Computed values

LaMnRhO4 in P-1 was studied in r2SCAN+U, where its largest atomic magnetic moment equals 3.28 Bohr magnetons, its magnetization equals 0.00 T and its energy of the lowest non-ferromagnetic order relative to the ferromagnetic state equals -28 meV per magnetic atom.